Computed values

At the HSE06 on r2SCAN geometries level, a Zn atom (bonded to 4 O; 2.68 Å from the defect) at interstitial H (charge +1; as a hydroxyl; nearest metals Zn at 2.2 Å, Ga at 2.4 Å, Zn at 2.6 Å, Zn at 2.7 Å and In at 2.7 Å) in InGaZnO4 (amorphous, quench rate = 270 K/ps) (remark: such values missed their lab check; a learned potential made the glass) shows a ⁶⁷Zn NMR quadrupolar coupling parameter C_Q of 23.3 MHz.